{"formula": "Br1 Ge2 P1", "sg": "Pmn2_1, #31", "xc": "DFT (LDA)", "directional harmonic mean hole mass ⟨1/m_h*⟩⁻¹ [m_0]": 0.409, "VRH shear modulus G [GPa]": 23.13, "Young's modulus (Voigt–Reuss–Hill average) [GPa]": 56.36, "VRH Poisson's ratio": 0.218}
{"formula": "ordered SrTe0.75S0.25", "sg": "Pm-3m, #221", "xc": "DFT (PBEsol)", "directional harmonic mean hole mass ⟨1/m_h*⟩⁻¹ [m_0]": 0.347, "VRH shear modulus G [GPa]": 23.90, "Young's modulus (Voigt–Reuss–Hill average) [GPa]": 59.40, "highest Γ-point phonon frequency of the simulation cell [1/cm]": 148.0, "ΔE_mix vs. Fm-3m SrTe and Fm-3m SrS [meV atom⁻¹]": 69.06, "VRH Poisson's ratio": 0.242}
{"formula": "beta-PbO", "case": "ultrathin sheet, 1-layer slab", "xc": "PBE+D3", "directional harmonic mean hole mass ⟨1/m_h*⟩⁻¹ [m_0]": 1.340}
{"formula": "Hf4 O12 Sn1 Zr1", "sg": "I222, #23", "xc": "DFT (PBE)", "remark": "doubtful", "directional harmonic mean hole mass ⟨1/m_h*⟩⁻¹ [m_0]": 2.390}
{"formula": "Li4C2SO5", "sg": "C2", "xc": "DFT (PBE)", "remark": "doubtful", "directional harmonic mean hole mass ⟨1/m_h*⟩⁻¹ [m_0]": 2.507}
{"formula": "Cl6 Cs2 Ga1 K1", "sg": "F-43m, #216", "xc": "DFT (PBEsol)", "remark": "doubtful", "directional harmonic mean hole mass ⟨1/m_h*⟩⁻¹ [m_0]": 3.247}
{"formula": "In2BrI", "sg": "Amm2", "xc": "rVV10", "directional harmonic mean hole mass ⟨1/m_h*⟩⁻¹ [m_0]": 0.311}
{"formula": "Br2 Mg1 Na4 Te2", "sg": "I4/mmm, #139", "xc": "DFT (LDA)", "directional harmonic mean hole mass ⟨1/m_h*⟩⁻¹ [m_0]": 0.505, "highest Γ-point phonon frequency of the simulation cell [1/cm]": 282.2}